First-principles data

- wurtzite gallium nitride in P63mc, #186, iron–lithium defect pair (Fe_Ga–Li_Ga), charge +1, spin 3, about Cs symmetry, nucleus: Ga with 4 N at 1.93 to 1.95 Å, 5.57 Å from the atom with the most spin, mean of 2 alike: HSE06 (remark: may be spin-contaminated) ⁶⁹Ga quadrupole coupling constant 14.3 MHz, asymmetry parameter of the electric-field-gradient (EFG) tensor 0.08, N↑ − N↓ in the atom's Voronoi cell -0.007 electrons, PAW-sphere s spin population of the atom -0.006 electrons, p-orbital spin population in the atom's PAW sphere -0.011 electrons, d-orbital spin population in the atom's PAW sphere 0.009 electrons